Computed values

Q: What does PET-OMat-S (machine-learned potential) give for Co5PtCu (I4mm, #107)?
A: The incompressibility is 178 GPa.

Task: estimate the PET-OMat-S (machine-learned potential) result for Cu3AgPb2S4Se2 (P1, #1).
Answer: incompressibility 54 GPa

Q: What does PET-OMat-S+D3(BJ) (machine-learned potential) give for In3GaTeSe3 (R3m)?
A: The incompressibility is 27 GPa.

Q: What does EAM (force field) give for Mo2Ag2NiAl3 (P4mm, #99)?
A: The incompressibility is 96 GPa.

Q: What does GGA-PBEsol give for SnSe3 (P4/nmm, #129) (remark: doubtful: it relaxed to a cell whose proportions differ from the given one's by over 8%)?
A: The incompressibility is 48 GPa.

Task: estimate the PET-OMat-S (machine-learned potential) result for ScCsSe2 (R-3m, #166).
Answer: incompressibility 38 GPa

Task: estimate the PET-OMat-S (machine-learned potential) result for Ga3Al3N4P2 (P3m1, #156).
Answer: incompressibility 126 GPa

Q: What does PET-MAD-S 1.6 (machine-learned potential) give for CuAu3Ag2In4Sn2 (Amm2, #38)?
A: The incompressibility is 72 GPa.

Task: estimate the GGA-PBEsol result for Mg4La4BiAs3O2 (Amm2, #38).
Answer: incompressibility 79 GPa

Task: estimate the SevenNet-l3i5 (machine-learned potential) result for ZnTe (P6422, #181).
Answer: incompressibility 49 GPa
In experiments on ZnTe (cubic ZnS type, F-43m), the bulk modulus is 51 GPa (mean cation polyhedral modulus, equals crystal's by symmetry).

Q: What does PET-MAD-S 1.6 (machine-learned potential) give for Hg5Se4Te (R3m, #160)?
A: The incompressibility is 44 GPa.

Q: What does PET-OMat-S (machine-learned potential) give for TaPd2Ni (I4/mmm, #139)?
A: The incompressibility is 217 GPa.

Task: estimate the GGA-PBEsol result for Mo4W5 (P-3m1, #164).
Answer: incompressibility 307 GPa

Q: What does GGA-PBEsol give for GaGeP (P3m1)?
A: The incompressibility is 78 GPa.

Task: estimate the MACE-MPA-0 (machine-learned potential) result for TaV3Co4Ge4 (Pm, #6).
Answer: incompressibility 199 GPa

Task: estimate the r²SCAN result for Sc2PbSb (Cmcm, #63).
Answer: incompressibility 68 GPa